| Compound | Symmetry | Case | Theory | Calculated E_gap [eV] |
|---|---|---|---|---|
| Ga4BAs3Sb2 | R3m | (11-20) surface, 6.0 Å film | HISS | 0.7 |